DFT results

compound & symmetry & case & method & remark & result \\
\hline
Ca₂MgAu₄Ga₃ & #115 & neutral Au monovacancy (site 3 of 3), 30-atom cell, μi = μi(pure element) & DFT (LDA) & doubtful: it includes the strain energy of another functional's geometry & formation energy E_f 1.69 eV \\
Cd₄SnS₄Se & #160 & neutral Cd antisite on the S site (site 1 of 4), supercell of 30 atoms & DFT-PBEsol & doubtful: it relaxed to a cell whose proportions differ from the given one's by over 8% & near-Fermi-level density of states (DOS, window half-width ≈ 0.4 eV) 0.208 states/eV per atom \\